DFT results

When Mg2ZnCd2HgTe6 (Cm) is calculated with PBEsol, the computed band gap is 0.90 eV.
We ran HISS on Al2NP (Pmc21) and found that its computed band gap is 1.82 eV.
When the (010) surface of LaYNiCu (Amm2) (5.6 Å film) is calculated with HSE06, the computed band gap is 0.00 eV.
We ran HSE06 on Mo10W (100) (C2/m) (4.8 Å thin film) and found that its computed band gap is 0.00 eV.
We ran vdW-DF-cx on AlAu (101) (P4/nmm) (8.8 Å thin film) and found that its computed band gap is 0.00 eV. In experiments on bulk AlAu (monoclinic B31, P21/m), the band gap is 0 eV (metallic, no gap).
When InNi3Sc4 (C2/m) is calculated with vdW-DF2, the computed band gap is 0.00 eV.
When rock-salt AgCl (001) (Fm-3m) (10.9 Å thin film) is calculated with PBE0@PBE, the computed band gap is 3.36 eV. In experiments on bulk AgCl (Fm-3m), the band gap is 3.33 eV.
We ran TPSSh on SnAgScS4 (Imma) and found that its computed band gap is 0.77 eV.
When Al2InP2As (Imm2) is calculated with PBEsol, the computed band gap is 1.26 eV.
We ran rMS-RPBEl on PtMgLiSb (F-43m) and found that its computed band gap is 0.00 eV.
We ran PBEsol on Sn4TlZn3Ba2 (P-4m2) and found that its computed band gap is 0.00 eV.
We ran HSE06 on ordered Ga0.6Al0.4P0.4Sb0.6 (010) (Cm) (4.1 Å thin film) and found that its computed band gap is 2.14 eV.
When Cu8Co (100) (I4/mmm) (11.3 Å thin film) is calculated with LDA, the computed band gap is 0.00 eV.
We ran rVV10 on a two-dimensional crystal of ZnLiCl3 (C2/m) (1-layer slab) and found that its computed band gap is 4.41 eV.
When TaO (110) (Pm-3m) (15.8 Å thin film) is calculated with HSE06, the computed band gap is 0.00 eV.
We ran HSE06 on Ga3ZnY4 (100) (Imm2) (9.9 Å thin film) and found that its computed band gap is 0.00 eV.
We ran HSE06 on Sn2AuNi2 (11-20) (P3m1) (6.4 Å thin film) and found that its computed band gap is 0.00 eV.
When PdZrSi (10-10) (P-62m) (17.1 Å thin film) is calculated with r2SCAN+SOC, the computed band gap is 0.00 eV.
When Zn5Ni2La (010) (Immm) (10.8 Å thin film) is calculated with HSE06, the computed band gap is 0.00 eV.
We ran revTPSS on Sn4Se4S (Cm) and found that its computed band gap is 0.00 eV.
When a sheet of GeSbTe3 (R3m) (2 layers) is calculated with HSE06, the computed band gap is 0.00 eV.
When a (001)-oriented slab of ordered Mg0.2Cd0.8O (approx. thickness 9 Å, Ca instead of the outermost Cd) is calculated with HSE12s, the computed band gap is 3.22 eV.
We ran rMS-RPBEl on the (100) surface of Cs2SnBrI3 (Immm) (14.4 Å film) and found that its computed band gap is 1.34 eV.
When IrBa2O3 (010) (Immm) (4.0 Å thin film) is calculated with HSE06, the computed band gap is 0.00 eV.
We ran rVV10 on USb2O6 (C2/m) and found that its computed band gap is 1.34 eV.
We ran HSE12 on Mn4CrNb5 (110) (P4/mmm) (8.6 Å thin film) and found that its computed band gap is 0.00 eV.
When the (11-20) surface of B5P2AsSb2 (R3m) (6.9 Å film) is calculated with r2SCAN, the computed band gap is 0.56 eV.
When ordered Cd0.6Zn0.4Se0.4Te0.6 (100) (Imm2) (6.5 Å thin film) is calculated with PBEsol+D3(BJ), the computed band gap is 1.23 eV.
We ran M06-2X on ordered CsZn0.5Cd0.5As (P-4m2) and found that its computed band gap is 2.93 eV.
When Zn3TiZr2 (101) (P4/mmm) (6.1 Å thin film) is calculated with r2SCAN+SOC, the computed band gap is 0.00 eV.
When Li3FrS2 (P-3m1) is calculated with PBE0, the computed band gap is 4.21 eV.
When the (10-10) surface of FrRb2Br3 (P-3m1) (12.8 Å film) is calculated with r2SCAN, the computed band gap is 3.51 eV.